Relaxed structures from a DFT study of an adlayer of atomic H on Al-terminated D023-ZrAl3(110)

They can include metastable forms and reference structures, such as a clean host or a free molecule. Learned potentials proposed many of the starting structures, and made any amorphous part.

A slab (Al66HZr18), relaxed in rev-vdW-DF2 with the first 48 atoms held:
85
Lattice="12.1265 0 0 -0.2084 12.1247 0 0 0 25" pbc="T T F"
Al 6.063 0 6
Al 0.993 1.01 6
Al 8.05 2.021 6
Al 2.979 3.031 6
Al 10.036 4.042 6
Al 4.966 5.052 6
Al -0.104 6.062 6
Al 6.952 7.073 6
Al 1.882 8.083 6
Al 8.938 9.094 6
Al 3.869 10.104 6
Al 10.925 11.114 6
Al 3.529 0.505 7.417
Zr 10.662 1.439 7.417
Zr 5.437 2.602 7.417
Al 0.444 3.537 7.417
Al 7.502 4.546 7.417
Zr 2.508 5.481 7.417
Zr 9.41 6.644 7.417
Al 4.416 7.579 7.417
Al 11.474 8.588 7.417
Zr 6.481 9.523 7.417
Zr 1.256 10.685 7.417
Al 8.389 11.62 7.417
Al 6.063 0 8.834
Al 0.993 1.01 8.834
Al 8.05 2.021 8.834
Al 2.979 3.031 8.834
Al 10.036 4.042 8.834
Al 4.966 5.052 8.834
Al -0.104 6.062 8.834
Al 6.952 7.073 8.834
Al 1.882 8.083 8.834
Al 8.938 9.094 8.834
Al 3.869 10.104 8.834
Al 10.925 11.114 8.834
Zr 3.451 0.581 10.25
Al 10.584 1.516 10.25
Al 5.515 2.525 10.25
Zr 0.522 3.46 10.25
Zr 7.423 4.623 10.25
Al 2.43 5.558 10.25
Al 9.488 6.567 10.25
Zr 4.495 7.502 10.25
Zr 11.396 8.665 10.25
Al 6.403 9.599 10.25
Al 1.334 10.608 10.25
Zr 8.467 11.543 10.25
Al 6.063 0 11.586
Al 8.048 2.025 11.59
Al 10.031 4.042 11.59
Al -0.104 6.062 11.586
Al 1.887 8.082 11.59
Al 3.869 10.099 11.59
Al 1.007 1.024 11.722
Al 2.971 3.023 11.725
Al 4.984 5.071 11.712
Al 6.934 7.054 11.712
Al 8.947 9.102 11.725
Al 10.911 11.1 11.722
Zr 10.65 1.451 13.055
Zr 5.449 2.6 13.055
Zr 2.506 5.493 13.055
Zr 9.412 6.632 13.054
Zr 6.469 9.525 13.055
Zr 1.267 10.674 13.055
Al 7.453 4.594 13.305
Al 4.465 7.531 13.306
Al 3.469 0.565 13.42
Al 0.505 3.479 13.42
Al 11.412 8.646 13.421
Al 8.449 11.559 13.421
Al 6.063 0 14.234
Al 8.05 2.018 14.247
Al 10.039 4.041 14.247
Al -0.104 6.062 14.234
Al 1.879 8.084 14.247
Al 3.868 10.107 14.247
Al 1.001 1.018 14.537
Al 10.917 11.106 14.537
Al 2.967 3.018 14.551
Al 4.941 5.027 14.553
Al 6.976 7.097 14.553
Al 8.951 9.106 14.551
H 5.96 6.061 15.622

A slab (Al66HZr18), relaxed in rev-vdW-DF2 with the first 48 atoms held:
85
Lattice="12.1265 0 0 -0.2084 12.1247 0 0 0 25" pbc="T T F"
Al 6.063 0 6
Al 0.993 1.01 6
Al 8.05 2.021 6
Al 2.979 3.031 6
Al 10.036 4.042 6
Al 4.966 5.052 6
Al -0.104 6.062 6
Al 6.952 7.073 6
Al 1.882 8.083 6
Al 8.938 9.094 6
Al 3.869 10.104 6
Al 10.925 11.114 6
Al 3.529 0.505 7.417
Zr 10.662 1.439 7.417
Zr 5.437 2.602 7.417
Al 0.444 3.537 7.417
Al 7.502 4.546 7.417
Zr 2.508 5.481 7.417
Zr 9.41 6.644 7.417
Al 4.416 7.579 7.417
Al 11.474 8.588 7.417
Zr 6.481 9.523 7.417
Zr 1.256 10.685 7.417
Al 8.389 11.62 7.417
Al 6.063 0 8.834
Al 0.993 1.01 8.834
Al 8.05 2.021 8.834
Al 2.979 3.031 8.834
Al 10.036 4.042 8.834
Al 4.966 5.052 8.834
Al -0.104 6.062 8.834
Al 6.952 7.073 8.834
Al 1.882 8.083 8.834
Al 8.938 9.094 8.834
Al 3.869 10.104 8.834
Al 10.925 11.114 8.834
Zr 3.451 0.581 10.25
Al 10.584 1.516 10.25
Al 5.515 2.525 10.25
Zr 0.522 3.46 10.25
Zr 7.423 4.623 10.25
Al 2.43 5.558 10.25
Al 9.488 6.567 10.25
Zr 4.495 7.502 10.25
Zr 11.396 8.665 10.25
Al 6.403 9.599 10.25
Al 1.334 10.608 10.25
Zr 8.467 11.543 10.25
Al 6.075 0.004 11.591
Al 8.055 2.04 11.569
Al 10.017 4.036 11.569
Al 12.019 6.051 11.591
Al 1.883 8.083 11.586
Al 3.869 10.104 11.586
Al 1.003 1.027 11.73
Al 2.964 3.017 11.721
Al 4.984 5.062 11.723
Al 6.942 7.054 11.723
Al 8.952 9.109 11.721
Al 10.909 11.104 11.729
Zr 2.516 5.491 13.047
Zr 6.471 9.515 13.047
Zr 1.263 10.678 13.048
Zr 10.626 1.475 13.087
Zr 5.44 2.59 13.056
Zr 9.422 6.641 13.056
Al 3.452 0.568 13.417
Al 0.548 3.472 13.402
Al 7.463 4.584 13.405
Al 4.484 7.513 13.413
Al 11.41 8.664 13.417
Al 8.456 11.517 13.401
Al 7.931 1.904 14.185
Al 10.151 4.162 14.185
Al -0.05 6.107 14.241
Al 1.893 8.093 14.237
Al 3.858 10.093 14.237
Al 5.811 12.07 14.241
Al 1.001 1.014 14.553
Al 2.976 3.02 14.552
Al 4.99 5.065 14.551
Al 6.939 7.049 14.551
Al 8.95 9.097 14.552
Al 10.921 11.106 14.552
H 9.653 2.431 14.717

A slab (Al66HZr18), relaxed in rev-vdW-DF2 with the first 48 atoms held:
85
Lattice="12.1265 0 0 -0.2084 12.1247 0 0 0 25" pbc="T T F"
Al 6.063 0 6
Al 0.993 1.01 6
Al 8.05 2.021 6
Al 2.979 3.031 6
Al 10.036 4.042 6
Al 4.966 5.052 6
Al -0.104 6.062 6
Al 6.952 7.073 6
Al 1.882 8.083 6
Al 8.938 9.094 6
Al 3.869 10.104 6
Al 10.925 11.114 6
Al 3.529 0.505 7.417
Zr 10.662 1.439 7.417
Zr 5.437 2.602 7.417
Al 0.444 3.537 7.417
Al 7.502 4.546 7.417
Zr 2.508 5.481 7.417
Zr 9.41 6.644 7.417
Al 4.416 7.579 7.417
Al 11.474 8.588 7.417
Zr 6.481 9.523 7.417
Zr 1.256 10.685 7.417
Al 8.389 11.62 7.417
Al 6.063 0 8.834
Al 0.993 1.01 8.834
Al 8.05 2.021 8.834
Al 2.979 3.031 8.834
Al 10.036 4.042 8.834
Al 4.966 5.052 8.834
Al -0.104 6.062 8.834
Al 6.952 7.073 8.834
Al 1.882 8.083 8.834
Al 8.938 9.094 8.834
Al 3.869 10.104 8.834
Al 10.925 11.114 8.834
Zr 3.451 0.581 10.25
Al 10.584 1.516 10.25
Al 5.515 2.525 10.25
Zr 0.522 3.46 10.25
Zr 7.423 4.623 10.25
Al 2.43 5.558 10.25
Al 9.488 6.567 10.25
Zr 4.495 7.502 10.25
Zr 11.396 8.665 10.25
Al 6.403 9.599 10.25
Al 1.334 10.608 10.25
Zr 8.467 11.543 10.25
Al 6.061 0.001 11.589
Al 8.047 2.024 11.587
Al 10.033 4.044 11.587
Al -0.105 6.065 11.589
Al 1.886 8.083 11.583
Al 3.869 10.1 11.583
Al 1.005 1.018 11.727
Al 2.965 3.018 11.721
Al 4.979 5.065 11.72
Al 6.94 7.059 11.72
Al 8.951 9.109 11.721
Al 10.918 11.102 11.727
Zr 10.65 1.451 13.063
Zr 5.444 2.597 13.053
Zr 2.499 5.49 13.052
Zr 9.416 6.637 13.053
Zr 6.472 9.532 13.052
Zr 1.27 10.673 13.09
Al 3.472 0.573 13.39
Al 0.479 3.522 13.353
Al 7.435 4.612 13.414
Al 4.481 7.516 13.421
Al 11.404 8.646 13.396
Al 8.404 11.587 13.351
Al 8.041 2.031 14.246
Al 10.026 4.05 14.246
Al 12.019 6.074 14.25
Al 1.882 8.068 14.236
Al 3.885 10.106 14.236
Al 6.052 0.004 14.25
Al 0.949 1.067 14.544
Al 2.959 3.021 14.543
Al 4.972 5.058 14.543
Al 6.947 7.067 14.543
Al 8.946 9.115 14.544
Al 10.866 11.161 14.545
H 0.667 11.276 14.929

A slab (Al66HZr18), relaxed in rev-vdW-DF2 with the first 48 atoms held:
85
Lattice="12.1265 0 0 -0.2084 12.1247 0 0 0 25" pbc="T T F"
Al 6.063 0 6
Al 0.993 1.01 6
Al 8.05 2.021 6
Al 2.979 3.031 6
Al 10.036 4.042 6
Al 4.966 5.052 6
Al -0.104 6.062 6
Al 6.952 7.073 6
Al 1.882 8.083 6
Al 8.938 9.094 6
Al 3.869 10.104 6
Al 10.925 11.114 6
Al 3.529 0.505 7.417
Zr 10.662 1.439 7.417
Zr 5.437 2.602 7.417
Al 0.444 3.537 7.417
Al 7.502 4.546 7.417
Zr 2.508 5.481 7.417
Zr 9.41 6.644 7.417
Al 4.416 7.579 7.417
Al 11.474 8.588 7.417
Zr 6.481 9.523 7.417
Zr 1.256 10.685 7.417
Al 8.389 11.62 7.417
Al 6.063 0 8.834
Al 0.993 1.01 8.834
Al 8.05 2.021 8.834
Al 2.979 3.031 8.834
Al 10.036 4.042 8.834
Al 4.966 5.052 8.834
Al -0.104 6.062 8.834
Al 6.952 7.073 8.834
Al 1.882 8.083 8.834
Al 8.938 9.094 8.834
Al 3.869 10.104 8.834
Al 10.925 11.114 8.834
Zr 3.451 0.581 10.25
Al 10.584 1.516 10.25
Al 5.515 2.525 10.25
Zr 0.522 3.46 10.25
Zr 7.423 4.623 10.25
Al 2.43 5.558 10.25
Al 9.488 6.567 10.25
Zr 4.495 7.502 10.25
Zr 11.396 8.665 10.25
Al 6.403 9.599 10.25
Al 1.334 10.608 10.25
Zr 8.467 11.543 10.25
Al 6.06 0.001 11.583
Al 8.05 2.018 11.589
Al 10.04 4.039 11.586
Al -0.102 6.059 11.587
Al 1.885 8.082 11.589
Al 3.868 10.109 11.583
Al 1.006 1.024 11.72
Al 2.967 3.019 11.72
Al 4.981 5.065 11.722
Al 6.939 7.064 11.728
Al 8.944 9.104 11.725
Al 10.912 11.099 11.72
Zr 10.656 1.447 13.053
Zr 5.446 2.594 13.052
Zr 2.501 5.487 13.053
Zr 9.421 6.632 13.063
Zr 6.466 9.535 13.09
Zr 1.266 10.676 13.051
Al 3.465 0.568 13.422
Al 0.51 3.472 13.414
Al 7.466 4.562 13.351
Al 4.471 7.513 13.384
Al 11.458 8.622 13.354
Al 8.46 11.561 13.399
Al 6.064 0.015 14.236
Al 8.052 2.009 14.25
Al 10.046 4.034 14.245
Al -0.096 6.053 14.245
Al 3.852 10.103 14.237
Al 1.892 8.079 14.25
Al 0.999 1.017 14.543
Al 2.974 3.026 14.543
Al 4.99 5.067 14.547
Al 6.993 7.019 14.543
Al 8.996 9.043 14.546
Al 10.921 11.095 14.54
H 7.058 8.924 14.93

A slab (Al66H6Zr18), relaxed in rev-vdW-DF2 with the first 48 atoms held:
90
Lattice="12.1265 0 0 -0.2084 12.1247 0 0 0 25" pbc="T T F"
Al 6.063 0 6
Al 0.993 1.01 6
Al 8.05 2.021 6
Al 2.979 3.031 6
Al 10.036 4.042 6
Al 4.966 5.052 6
Al -0.104 6.062 6
Al 6.952 7.073 6
Al 1.882 8.083 6
Al 8.938 9.094 6
Al 3.869 10.104 6
Al 10.925 11.114 6
Al 3.529 0.505 7.417
Zr 10.662 1.439 7.417
Zr 5.437 2.602 7.417
Al 0.444 3.537 7.417
Al 7.502 4.546 7.417
Zr 2.508 5.481 7.417
Zr 9.41 6.644 7.417
Al 4.416 7.579 7.417
Al 11.474 8.588 7.417
Zr 6.481 9.523 7.417
Zr 1.256 10.685 7.417
Al 8.389 11.62 7.417
Al 6.063 0 8.834
Al 0.993 1.01 8.834
Al 8.05 2.021 8.834
Al 2.979 3.031 8.834
Al 10.036 4.042 8.834
Al 4.966 5.052 8.834
Al -0.104 6.062 8.834
Al 6.952 7.073 8.834
Al 1.882 8.083 8.834
Al 8.938 9.094 8.834
Al 3.869 10.104 8.834
Al 10.925 11.114 8.834
Zr 3.451 0.581 10.25
Al 10.584 1.516 10.25
Al 5.515 2.525 10.25
Zr 0.522 3.46 10.25
Zr 7.423 4.623 10.25
Al 2.43 5.558 10.25
Al 9.488 6.567 10.25
Zr 4.495 7.502 10.25
Zr 11.396 8.665 10.25
Al 6.403 9.599 10.25
Al 1.334 10.608 10.25
Zr 8.467 11.543 10.25
Al 6.063 -0.001 11.602
Al 8.049 2.021 11.601
Al 10.036 4.041 11.602
Al -0.105 6.062 11.602
Al 1.882 8.082 11.602
Al 3.868 10.104 11.602
Al 1.001 1.019 11.722
Al 2.972 3.024 11.72
Al 4.974 5.06 11.722
Al 6.945 7.065 11.72
Al 8.946 9.102 11.722
Al 10.918 11.107 11.72
Zr 10.65 1.45 13.11
Zr 5.447 2.591 13.11
Zr 2.497 5.491 13.11
Zr 9.42 6.633 13.11
Zr 6.47 9.533 13.11
Zr 1.266 10.674 13.11
Al 3.549 0.483 13.24
Al 0.422 3.558 13.24
Al 7.522 4.525 13.24
Al 4.395 7.599 13.24
Al 11.495 8.566 13.24
Al 8.367 11.641 13.24
Al 6.063 0 14.303
Al 8.049 2.021 14.303
Al 10.035 4.041 14.303
Al -0.105 6.062 14.304
Al 1.882 8.083 14.303
Al 3.868 10.104 14.303
Al 1.058 1.077 14.513
Al 2.912 2.963 14.513
Al 5.03 5.118 14.513
Al 6.885 7.004 14.513
Al 9.003 9.16 14.513
Al 10.857 11.046 14.513
H 11.331 0.781 14.93
H 4.764 3.258 14.93
H 3.18 4.823 14.93
H 8.737 7.299 14.93
H 7.153 8.866 14.93
H 0.585 11.341 14.93

A slab (Al66H6Zr18), relaxed in rev-vdW-DF2 with the first 48 atoms held:
90
Lattice="12.1265 0 0 -0.2084 12.1247 0 0 0 25" pbc="T T F"
Al 6.063 0 6
Al 0.993 1.01 6
Al 8.05 2.021 6
Al 2.979 3.031 6
Al 10.036 4.042 6
Al 4.966 5.052 6
Al -0.104 6.062 6
Al 6.952 7.073 6
Al 1.882 8.083 6
Al 8.938 9.094 6
Al 3.869 10.104 6
Al 10.925 11.114 6
Al 3.529 0.505 7.417
Zr 10.662 1.439 7.417
Zr 5.437 2.602 7.417
Al 0.444 3.537 7.417
Al 7.502 4.546 7.417
Zr 2.508 5.481 7.417
Zr 9.41 6.644 7.417
Al 4.416 7.579 7.417
Al 11.474 8.588 7.417
Zr 6.481 9.523 7.417
Zr 1.256 10.685 7.417
Al 8.389 11.62 7.417
Al 6.063 0 8.834
Al 0.993 1.01 8.834
Al 8.05 2.021 8.834
Al 2.979 3.031 8.834
Al 10.036 4.042 8.834
Al 4.966 5.052 8.834
Al -0.104 6.062 8.834
Al 6.952 7.073 8.834
Al 1.882 8.083 8.834
Al 8.938 9.094 8.834
Al 3.869 10.104 8.834
Al 10.925 11.114 8.834
Zr 3.451 0.581 10.25
Al 10.584 1.516 10.25
Al 5.515 2.525 10.25
Zr 0.522 3.46 10.25
Zr 7.423 4.623 10.25
Al 2.43 5.558 10.25
Al 9.488 6.567 10.25
Zr 4.495 7.502 10.25
Zr 11.396 8.665 10.25
Al 6.403 9.599 10.25
Al 1.334 10.608 10.25
Zr 8.467 11.543 10.25
Al 6.059 0.004 11.59
Al 8.043 2.016 11.598
Al 10.045 4.037 11.595
Al -0.101 6.058 11.591
Al 1.877 8.076 11.599
Al 3.864 10.113 11.595
Al 1.009 1.027 11.712
Al 2.968 3.019 11.701
Al 6.972 7.093 11.659
Al 8.954 9.11 11.715
Al 10.913 11.103 11.727
Al 4.986 5.072 11.765
Zr 10.639 1.452 13.055
Zr 5.414 2.58 13.107
Zr 2.486 5.458 13.107
Zr 9.434 6.636 13.095
Zr 6.473 9.547 13.095
Zr 1.269 10.662 13.055
Al 3.48 0.49 13.227
Al 0.43 3.488 13.227
Al 7.46 4.553 13.324
Al 4.425 7.538 13.324
Al 11.482 8.617 13.318
Al 8.419 11.628 13.318
Al 6.05 0.002 14.268
Al 8.044 2.022 14.273
Al 10.034 4.027 14.275
Al -0.102 6.049 14.268
Al 1.883 8.077 14.273
Al 3.854 10.102 14.275
Al 6.926 7.046 14.379
Al 0.947 0.964 14.54
Al 2.899 2.949 14.46
Al 9.027 9.184 14.492
Al 10.916 11.105 14.563
Al 4.997 5.082 14.76
H 4.654 3.079 14.919
H 3.001 4.707 14.918
H 8.768 7.339 14.894
H 7.189 8.894 14.894
H 1.973 2.008 15.641
H 5.053 5.139 16.364

A slab (Al66H6Zr18), relaxed in rev-vdW-DF2 with the first 48 atoms held:
90
Lattice="12.1265 0 0 -0.2084 12.1247 0 0 0 25" pbc="T T F"
Al 6.063 0 6
Al 0.993 1.01 6
Al 8.05 2.021 6
Al 2.979 3.031 6
Al 10.036 4.042 6
Al 4.966 5.052 6
Al -0.104 6.062 6
Al 6.952 7.073 6
Al 1.882 8.083 6
Al 8.938 9.094 6
Al 3.869 10.104 6
Al 10.925 11.114 6
Al 3.529 0.505 7.417
Zr 10.662 1.439 7.417
Zr 5.437 2.602 7.417
Al 0.444 3.537 7.417
Al 7.502 4.546 7.417
Zr 2.508 5.481 7.417
Zr 9.41 6.644 7.417
Al 4.416 7.579 7.417
Al 11.474 8.588 7.417
Zr 6.481 9.523 7.417
Zr 1.256 10.685 7.417
Al 8.389 11.62 7.417
Al 6.063 0 8.834
Al 0.993 1.01 8.834
Al 8.05 2.021 8.834
Al 2.979 3.031 8.834
Al 10.036 4.042 8.834
Al 4.966 5.052 8.834
Al -0.104 6.062 8.834
Al 6.952 7.073 8.834
Al 1.882 8.083 8.834
Al 8.938 9.094 8.834
Al 3.869 10.104 8.834
Al 10.925 11.114 8.834
Zr 3.451 0.581 10.25
Al 10.584 1.516 10.25
Al 5.515 2.525 10.25
Zr 0.522 3.46 10.25
Zr 7.423 4.623 10.25
Al 2.43 5.558 10.25
Al 9.488 6.567 10.25
Zr 4.495 7.502 10.25
Zr 11.396 8.665 10.25
Al 6.403 9.599 10.25
Al 1.334 10.608 10.25
Zr 8.467 11.543 10.25
Al 6.069 0.005 11.599
Al 8.049 2.021 11.592
Al 10.029 4.043 11.595
Al -0.099 6.069 11.599
Al 1.882 8.083 11.592
Al 3.87 10.097 11.595
Al 0.973 0.99 11.659
Al 4.973 5.059 11.72
Al 6.945 7.065 11.728
Al 8.956 9.111 11.707
Al 10.905 11.094 11.691
Al 2.96 3.011 11.763
Zr 10.646 1.435 13.101
Zr 5.465 2.613 13.103
Zr 2.518 5.509 13.103
Zr 9.437 6.634 13.056
Zr 6.471 9.55 13.056
Zr 1.252 10.668 13.1
Al 11.438 8.586 13.24
Al 8.388 11.584 13.241
Al 3.525 0.546 13.324
Al 0.485 3.534 13.323
Al 7.52 4.591 13.307
Al 4.461 7.598 13.307
Al 6.067 0.005 14.282
Al 8.047 2.032 14.269
Al 10.041 4.056 14.268
Al -0.099 6.066 14.282
Al 1.893 8.081 14.269
Al 3.883 10.109 14.268
Al 1.03 1.048 14.391
Al 5.071 5.159 14.481
Al 8.9 9.055 14.543
Al 10.858 11.047 14.461
Al 6.951 7.072 14.554
Al 2.968 3.02 14.75
H 11.277 0.735 14.92
H 4.91 3.371 14.893
H 3.286 4.967 14.893
H 0.538 11.284 14.92
H 9.938 10.108 15.655
H 2.875 2.924 16.352

A slab (Al66H6Zr18), relaxed in rev-vdW-DF2 with the first 48 atoms held:
90
Lattice="12.1265 0 0 -0.2084 12.1247 0 0 0 25" pbc="T T F"
Al 6.063 0 6
Al 0.993 1.01 6
Al 8.05 2.021 6
Al 2.979 3.031 6
Al 10.036 4.042 6
Al 4.966 5.052 6
Al -0.104 6.062 6
Al 6.952 7.073 6
Al 1.882 8.083 6
Al 8.938 9.094 6
Al 3.869 10.104 6
Al 10.925 11.114 6
Al 3.529 0.505 7.417
Zr 10.662 1.439 7.417
Zr 5.437 2.602 7.417
Al 0.444 3.537 7.417
Al 7.502 4.546 7.417
Zr 2.508 5.481 7.417
Zr 9.41 6.644 7.417
Al 4.416 7.579 7.417
Al 11.474 8.588 7.417
Zr 6.481 9.523 7.417
Zr 1.256 10.685 7.417
Al 8.389 11.62 7.417
Al 6.063 0 8.834
Al 0.993 1.01 8.834
Al 8.05 2.021 8.834
Al 2.979 3.031 8.834
Al 10.036 4.042 8.834
Al 4.966 5.052 8.834
Al -0.104 6.062 8.834
Al 6.952 7.073 8.834
Al 1.882 8.083 8.834
Al 8.938 9.094 8.834
Al 3.869 10.104 8.834
Al 10.925 11.114 8.834
Zr 3.451 0.581 10.25
Al 10.584 1.516 10.25
Al 5.515 2.525 10.25
Zr 0.522 3.46 10.25
Zr 7.423 4.623 10.25
Al 2.43 5.558 10.25
Al 9.488 6.567 10.25
Zr 4.495 7.502 10.25
Zr 11.396 8.665 10.25
Al 6.403 9.599 10.25
Al 1.334 10.608 10.25
Zr 8.467 11.543 10.25
Al 6.061 0.004 11.593
Al 8.044 2.016 11.595
Al 10.038 4.05 11.594
Al -0.1 6.06 11.593
Al 1.877 8.078 11.595
Al 3.876 10.106 11.594
Al 0.986 1.003 11.68
Al 4.979 5.065 11.703
Al 6.944 7.064 11.694
Al 8.943 9.098 11.714
Al 10.902 11.091 11.726
Al 2.964 3.015 11.752
Zr 10.634 1.463 13.045
Zr 1.28 10.658 13.045
Zr 5.446 2.613 13.108
Zr 2.519 5.49 13.108
Zr 9.426 6.648 13.108
Zr 6.485 9.539 13.107
Al 7.531 4.542 13.183
Al 4.411 7.608 13.183
Al 11.483 8.624 13.33
Al 8.425 11.63 13.33
Al 3.446 0.573 13.388
Al 0.513 3.456 13.388
Al 6.046 0.017 14.259
Al 8.062 2.025 14.278
Al 10.065 4.031 14.271
Al -0.087 6.045 14.259
Al 1.886 8.095 14.278
Al 3.858 10.133 14.271
Al 5.018 5.104 14.449
Al 0.943 0.96 14.459
Al 6.931 7.052 14.45
Al 9.04 9.197 14.51
Al 10.929 11.118 14.543
Al 2.924 2.974 14.766
H 4.934 3.361 14.927
H 3.277 4.992 14.927
H 8.736 7.29 14.933
H 7.142 8.864 14.933
H 5.983 6.086 15.634
H 2.87 2.92 16.37

A slab (Al66H9Zr18), relaxed in rev-vdW-DF2 with the first 48 atoms held:
93
Lattice="12.1265 0 0 -0.2084 12.1247 0 0 0 25" pbc="T T F"
Al 6.063 0 6
Al 0.993 1.01 6
Al 8.05 2.021 6
Al 2.979 3.031 6
Al 10.036 4.042 6
Al 4.966 5.052 6
Al -0.104 6.062 6
Al 6.952 7.073 6
Al 1.882 8.083 6
Al 8.938 9.094 6
Al 3.869 10.104 6
Al 10.925 11.114 6
Al 3.529 0.505 7.417
Zr 10.662 1.439 7.417
Zr 5.437 2.602 7.417
Al 0.444 3.537 7.417
Al 7.502 4.546 7.417
Zr 2.508 5.481 7.417
Zr 9.41 6.644 7.417
Al 4.416 7.579 7.417
Al 11.474 8.588 7.417
Zr 6.481 9.523 7.417
Zr 1.256 10.685 7.417
Al 8.389 11.62 7.417
Al 6.063 0 8.834
Al 0.993 1.01 8.834
Al 8.05 2.021 8.834
Al 2.979 3.031 8.834
Al 10.036 4.042 8.834
Al 4.966 5.052 8.834
Al -0.104 6.062 8.834
Al 6.952 7.073 8.834
Al 1.882 8.083 8.834
Al 8.938 9.094 8.834
Al 3.869 10.104 8.834
Al 10.925 11.114 8.834
Zr 3.451 0.581 10.25
Al 10.584 1.516 10.25
Al 5.515 2.525 10.25
Zr 0.522 3.46 10.25
Zr 7.423 4.623 10.25
Al 2.43 5.558 10.25
Al 9.488 6.567 10.25
Zr 4.495 7.502 10.25
Zr 11.396 8.665 10.25
Al 6.403 9.599 10.25
Al 1.334 10.608 10.25
Zr 8.467 11.543 10.25
Al 6.062 0.003 11.607
Al 8.047 2.023 11.602
Al 10.032 4.049 11.604
Al -0.102 6.061 11.607
Al 1.884 8.08 11.602
Al 3.876 10.1 11.604
Al 0.972 0.989 11.665
Al 4.976 5.062 11.7
Al 6.943 7.064 11.693
Al 8.948 9.104 11.689
Al 10.908 11.097 11.687
Al 2.958 3.01 11.766
Zr 10.643 1.452 13.102
Zr 5.456 2.61 13.113
Zr 2.515 5.501 13.113
Zr 9.419 6.649 13.117
Zr 6.486 9.532 13.117
Zr 1.269 10.666 13.102
Al 7.523 4.545 13.179
Al 4.415 7.6 13.179
Al 11.487 8.579 13.195
Al 8.381 11.633 13.195
Al 3.527 0.54 13.329
Al 0.479 3.536 13.329
Al 6.059 0.015 14.299
Al 8.048 2.033 14.299
Al 10.046 4.045 14.294
Al -0.09 6.058 14.299
Al 1.894 8.082 14.299
Al 3.872 10.114 14.294
Al 1.041 1.059 14.397
Al 5.025 5.112 14.444
Al 10.885 11.074 14.445
Al 6.908 7.028 14.457
Al 8.994 9.149 14.465
Al 2.939 2.991 14.775
H 11.291 0.747 14.914
H 4.948 3.376 14.921
H 3.29 5.005 14.92
H 0.553 11.302 14.914
H 8.746 7.287 14.952
H 7.136 8.871 14.952
H 5.975 6.079 15.662
H 9.944 10.117 15.669
H 2.929 2.98 16.382

A slab (Al66H9Zr18), relaxed in rev-vdW-DF2 with the first 48 atoms held:
93
Lattice="12.1265 0 0 -0.2084 12.1247 0 0 0 25" pbc="T T F"
Al 6.063 0 6
Al 0.993 1.01 6
Al 8.05 2.021 6
Al 2.979 3.031 6
Al 10.036 4.042 6
Al 4.966 5.052 6
Al -0.104 6.062 6
Al 6.952 7.073 6
Al 1.882 8.083 6
Al 8.938 9.094 6
Al 3.869 10.104 6
Al 10.925 11.114 6
Al 3.529 0.505 7.417
Zr 10.662 1.439 7.417
Zr 5.437 2.602 7.417
Al 0.444 3.537 7.417
Al 7.502 4.546 7.417
Zr 2.508 5.481 7.417
Zr 9.41 6.644 7.417
Al 4.416 7.579 7.417
Al 11.474 8.588 7.417
Zr 6.481 9.523 7.417
Zr 1.256 10.685 7.417
Al 8.389 11.62 7.417
Al 6.063 0 8.834
Al 0.993 1.01 8.834
Al 8.05 2.021 8.834
Al 2.979 3.031 8.834
Al 10.036 4.042 8.834
Al 4.966 5.052 8.834
Al -0.104 6.062 8.834
Al 6.952 7.073 8.834
Al 1.882 8.083 8.834
Al 8.938 9.094 8.834
Al 3.869 10.104 8.834
Al 10.925 11.114 8.834
Zr 3.451 0.581 10.25
Al 10.584 1.516 10.25
Al 5.515 2.525 10.25
Zr 0.522 3.46 10.25
Zr 7.423 4.623 10.25
Al 2.43 5.558 10.25
Al 9.488 6.567 10.25
Zr 4.495 7.502 10.25
Zr 11.396 8.665 10.25
Al 6.403 9.599 10.25
Al 1.334 10.608 10.25
Zr 8.467 11.543 10.25
Al 6.064 0 11.609
Al 8.05 2.021 11.609
Al 10.036 4.042 11.609
Al -0.104 6.062 11.609
Al 1.882 8.083 11.609
Al 3.869 10.104 11.609
Al 1.003 1.021 11.695
Al 2.97 3.021 11.695
Al 4.975 5.062 11.695
Al 6.942 7.063 11.695
Al 8.948 9.103 11.695
Al 10.915 11.104 11.695
Zr 10.657 1.444 13.127
Zr 5.441 2.599 13.127
Zr 2.503 5.486 13.126
Zr 9.415 6.64 13.126
Zr 6.476 9.527 13.126
Zr 1.26 10.681 13.126
Al 3.533 0.501 13.204
Al 0.438 3.543 13.203
Al 7.506 4.542 13.204
Al 4.411 7.584 13.203
Al 11.479 8.584 13.204
Al 8.383 11.626 13.204
Al 6.062 0.001 14.306
Al 8.049 2.021 14.306
Al 10.036 4.042 14.306
Al -0.105 6.063 14.306
Al 1.882 8.084 14.306
Al 3.868 10.104 14.306
Al 1.044 1.063 14.471
Al 2.929 2.981 14.472
Al 5.016 5.104 14.471
Al 6.903 7.021 14.471
Al 8.988 9.146 14.471
Al 10.874 11.063 14.472
H 11.324 0.789 14.956
H 4.774 3.254 14.956
H 3.17 4.831 14.956
H 8.751 7.298 14.956
H 7.14 8.869 14.955
H 0.594 11.335 14.956
H 1.986 2.022 15.693
H 5.959 6.064 15.693
H 9.931 10.104 15.693
